DFT results

Compound & Symmetry & Case & Theory & Remark & Result \\
\hline
Mg2MnSe3 & Imm2 & at 1 GPa & HSE06 & - & maximum local spin moment 4.465 μ_B \\
H8NC3Cl & P21/c & - & r2SCAN+D3(BJ)-ATM & - & ε(0) 4 \\
SnGe2S4Te2 & Cm & - & HSE06 & doubtful: it includes the strain energy of another functional's geometry & formation enthalpy -0.1 eV atom⁻¹ \\
Ti3Si & Pm-3n & on the lattice of V3Si & MS-B86bl & - & D(E) averaged from about 0.2 eV below to about 0.2 eV above E_F 1.065 states/eV per atom \\